DFT results

1. freestanding Hf0.5Zr0.5O2 membrane with (-111) faces and 6 cation layers, derived from the monoclinic P21/c polymorph, Hf and Zr in alternate planes, with 2 H2O taken up on each face, doped with 1 Ge for Hf per 44 Å² cell, dopants in the outermost cation layer at the face with the higher vacuum level before doping: r2SCAN+rVV10 (remark: not checked against measurements; includes a lasting rearrangement of the host; sensitive to the arrangement of H) change on doping in the vacuum-level step (face with the higher vacuum level before doping minus face with the lower vacuum level before doping) -0.43 eV
2. Bi3SbTe6 (R-3m), interstitial Ru, an ordered alloy, in the growth that favours it most, with chemical potentials relative to the elements of -0.92 eV for Ru: r2SCAN+rVV10 with HSE06 band edges (remark: a lower state may be missing; the defect may not keep this charge in a larger cell; not checked against measurements) formation energy with Fermi level at valence band top (charge +4) 2.26 eV
3. InP (indium phosphide), In-site Mg paired with a missing P atom, charge +2, atom: P with 1 Mg at 2.44 Å and 3 In at 2.53 to 2.57 Å, 2.4 Å from the defect: r2SCAN ΔSCF (remark: such values missed their lab check, which had only other elements; one k-point can split like atoms by about 0.3 eV) core-level P 2p binding-energy shift (relative to the perfect crystal) 0.11 eV, initial-state part of the P 2p shift (relative to the perfect crystal) 0.01 eV, final-state (screening) part of the P 2p shift (relative to the perfect crystal) 0.10 eV
4. GaAlSb2 (P-4m2), Ir on Al's site, an ordered alloy: DD-RSH-CAM distance from the Ir atom to its nearest neighbour, Sb (charge +1) 2.54 Å, displacement of the Ir atom from the lattice site (charge +1) 0.03 Å, distance from the Ir atom to its nearest neighbour, Sb (charge 0) 2.53 Å, displacement of the Ir atom from the lattice site (charge 0) 0.25 Å, distance from the Ir atom to its nearest neighbour, Sb (charge -1) 2.53 Å, displacement of the Ir atom from the lattice site (charge -1) 0.20 Å
5. ZrB2 (zirconium diboride) (P6/mmm, no. 191), Ga diffusing by the vacancy mechanism, substitutional on the Zr site, paired with V_Zr: r2SCAN (remark: this method missed its lab check; may not be converged with the cell's size) activation energy of diffusion at a fixed vacancy concentration 4.22 eV
6. Sb2Te3, recoiling Te atom, tetradymite structure, bonded to 6 Sb, 140-atom cell at 0 K, at r2SCAN+rVV10's lattice, kicked along [0.09 0.91 -1 -0.23], 41° from pointing at a bonded neighbour, on a line that passes 0.9 Å from the Te atom 4.3 Å ahead: r2SCAN molecular dynamics (remark: not checked against measurements) threshold displacement energy (for any lasting damage) 16.4 eV, threshold displacement energy (for a Frenkel pair, not necessarily of the struck atom) 16.4 eV
7. α-cristobalite SiO2(101) with 4.9 Q3 silanols (single Si-OH) per nm², reaction O-H* + Co(MeCp)2 → O-Co(MeCp)* + MeCpH (first ligand exchange), 1.63 nm² slab cell: HSE06-D3(BJ)//r2SCAN+rVV10 (remark: r2SCAN+rVV10 missed its lab check on barriers; a spin crossing wasn't calculated; its electronic state is in doubt) overall barrier (largest rise from any state to a later one, desorption included) 1.37 eV
8. reaction Ru(C6H6)(tmm)* → Ru(tmm)* + C6H6* on Ru(0001) precovered with 3.1 tmm per nm², 1.59 nm² cell, tmm: trimethylenemethane: harmonic transition-state theory on RPBE//rev-vdW-DF2 (remark: no saddle, and the path may rise further; may be too fast, as any rise to the separated fragments isn't counted; the reactant is unbound in this method, so this means little) log10 of the forward rate constant in s⁻¹ (200 °C) -53.1, log10 of the forward rate constant in s⁻¹ (300 °C) -41.9, log10 of the forward rate constant in s⁻¹ (400 °C) -34.0
9. amorphous In-Ga-Zn oxide (In:Ga:Zn = 1:1:2), O atom (bonded to 2 Ga and 1 Zn; 2.43 Å from the defect) at interstitial H (charge -1; as H on metal; nearest metals Zn at 1.6 Å, Ga at 1.7 Å, Ga at 3.5 Å, In at 3.5 Å and In at 3.6 Å): r2SCAN (remark: not checked against measurements; a learned potential made the glass; usually not the lowest form at this charge; without the cell's charged background, about 0.2 eV higher per unit of positive charge; with the core hole its sign may differ) initial-state O 1s binding-energy shift (relative to its element's mean in the defect-free film) -0.08 eV, initial-state O 1s binding-energy shift (relative to the same atom without the defect) -0.65 eV
10. ScBr2* + H* → ScBr* + HBr* step on Sc/Si-terminated ScSi(010) in the c < a < b axis setting: harmonic transition-state theory on optB88-vdW//rev-vdW-DF2 (remark: the same calculation in rev-vdW-DF2 missed its lab check on barriers; no saddle, and the path may rise further) log10 of the forward rate constant in s⁻¹ (200 °C, per site at unit coverages) -22.7, log10 of the forward rate constant in s⁻¹ (300 °C, per site at unit coverages) -16.2, log10 of the forward rate constant in s⁻¹ (400 °C, per site at unit coverages) -11.7
11. gas-phase formation of Si(CH3)(NH2)3 and CH4 from Si(CH3)2(NH2)2 and NH3 by protonolysis: PBE0-D3(BJ)//ωB97X-D3(BJ) reaction enthalpy at 298 K -65.7 kJ/mol
12. baddeleyite (zirconia), O-site C paired with Zr-site La, charge 0, spin 1/2, on the O site with 4 Zr at a mean 2.21 Å, about C1 symmetry, nucleus: C with 1 O at 1.39 Å, 3 Zr at 2.15 to 2.54 Å and 1 La at 2.57 Å, part of the defect and with the most spin: HSE06 isotropic ¹³C hyperfine coupling a 36.4 MHz, axial ¹³C hyperfine coupling b (A∥ = a + 2b) 53.7 MHz, net spin on the atom (in its Voronoi cell) 0.586 electrons, net s spin on the atom (in its PAW sphere) 0.015 electrons, net p spin on the atom (in its PAW sphere) 0.284 electrons
13. amorphous In-Ga-O with In:Ga = 1:2, O atom (bonded to 1 In and 2 Ga; 2.60 Å from the defect) at an O vacancy (charge +2; the missing O was bonded to 3 Ga; nearest metals Ga at 2.0 Å, Ga at 2.1 Å, Ga at 2.2 Å, In at 3.2 Å and Ga at 3.7 Å): r2SCAN (remark: not checked against measurements; a learned potential made the glass; includes a lasting rearrangement of the glass; without the cell's charged background, about 0.2 eV higher per unit of positive charge; with the core hole its sign may differ) initial-state O 1s binding-energy shift (relative to its element's mean in the defect-free film) 0.21 eV, initial-state O 1s binding-energy shift (relative to the same atom without the defect) 0.17 eV
14. reaction Ir(C2H4)2(Cp)* + O* → Ir(cyclo[CCHCHCHCH])(C2H4)2* + OH* on Ir(100): rev-vdW-DF2 (remark: DFT didn't follow the whole path) C-H distance in the transition state (breaking bond) 1.34 Å, H-O distance in the transition state (forming bond) 1.36 Å, magnitude of the transition state's imaginary frequency (rigid slab) 1261 cm-1, net Bader charge on the adsorbate in the transition state -0.63 e, zero-point correction to the forward barrier -0.15 eV
15. cubic BN (F-43m) doped with Si on 3.12% of the B sites (2.7×10²¹ cm⁻³), neutral dopants in a periodic supercell, undoped r2SCAN lattice parameters, without SOC: LAK on r2SCAN geometries (remark: not checked against measurements) Fermi level above the conduction band edge 0.712 eV
16. β-silicon nitride (P63/m, no. 176), Si-site C paired with Si-site Ge, N↑ − N↓ equivalent to 1 μB at q = +1 and 0 μB at q = 0, higher-lying local minimum at q = 0: DD-r2SCAN (remark: such values missed their lab check) vertical emission energy if radiative (electron capture at charge +1) 4.12 eV, vertical photoionization energy (hole release from charge +1) 2.83 eV